{"compound": "atomic H adsorbed on Ru(0001) precovered with 2.5 chd per nm²", "system": "1.59 nm² cell, chd: 1,3-cyclohexadiene", "method": "optB88-vdW//rev-vdW-DF2", "remark": "the same calculation in rev-vdW-DF2 missed its lab check on clean surfaces; the clean surface's cell may differ in width", "coverage-induced change in adsorption energy from the clean surface (positive if weaker) [eV]": 0.11}
{"compound": "Rh(CH2CHCH2)3 adsorbed on Rh(111) already carrying 3.2 CH2CHCH2 adsorbates per square nanometre", "system": "1.57 nm² cell", "method": "RPBE//rev-vdW-DF2", "remark": "the same calculation in rev-vdW-DF2 missed its lab check on clean surfaces; it may split as it lands; it binds differently on the clean surface", "coverage-induced change in adsorption energy from the clean surface (positive if weaker) [eV]": 0.07}
{"compound": "Ir(C2H4)2(acac) adsorbed on Ir(211) precovered with 4.4 Al per nm²", "system": "1.82 nm² cell, acac: acetylacetonate", "method": "optB88-vdW//rev-vdW-DF2", "remark": "the same calculation in rev-vdW-DF2 missed its lab check on clean surfaces; an adsorbed state may be short-lived; it may split as it lands", "coverage-induced change in adsorption energy from the clean surface (positive if weaker) [eV]": 0.18}
{"compound": "atomic Ni adsorbed on Al/Ni-terminated NiAl(110) precovered with 2.4 Ni(Cp) per nm²", "system": "1.64 nm² cell", "method": "optB88-vdW//rev-vdW-DF2", "remark": "the same calculation in rev-vdW-DF2 missed its lab check on clean surfaces; the clean surface's cell may differ in width", "coverage-induced change in adsorption energy from the clean surface (positive if weaker) [eV]": -0.40}